Computed values

MoCoRh5Ga (Pmmm, #47) by hybrid DFT (HSE06) -> density of states within about 0.2 eV of the Fermi level 0.376 states/eV per atom